DFT results

Q: What does r2SCAN+rVV10 give for a (0 0 1) slab of yellow-phase SnCsI3 [#62]?
A: The surface energy is 0.2 J/m².

Task: estimate the a calculation of effective masses (r2SCAN on HSE06's structure, without spin-orbit coupling) result for Ag3PS4 [#31].
Answer: density-of-states mass of the electrons 0.24 mₑ, density-of-states mass of the holes 1.03 mₑ, mean hole mass 0.98 mₑ, electrons' least distance to the next band, among the states near their edge 0.96 eV, electron mass in the lightest direction 0.24 mₑ and electron mass in the heaviest direction 0.27 mₑ

Q: What does r2SCAN+rVV10 give for a (0 1 0) slab of Ga2Ca2O5 [#46] (remark: about 1.1 eV less on a face of like energy)?
A: The semilocal electron affinity is 3.56 eV and the semilocal ionisation energy is 6.56 eV.

Q: What does r2SCAN+rVV10 give for a (2 1 0) slab of NbTiN2 [#123]?
A: The work function is 3.1 eV.

Task: estimate the r2SCAN+rVV10 result for AlCdAgTe3 [#81].
Answer: energy of formation -0.4 eV per atom

Q: What does r²SCAN give for Hf5Se [#2] (NSP calculation)?
A: The energy of formation is -0.2 eV per atom.

Task: estimate the r²SCAN result for Ir6Ba4O19 [#197].
Answer: energy of formation -1.6 eV per atom

Task: estimate the r²SCAN result for Sc8MnGd7O16 [#166] (remark: the magnetic order is undecided).
Answer: net moment 0.4 μB per atom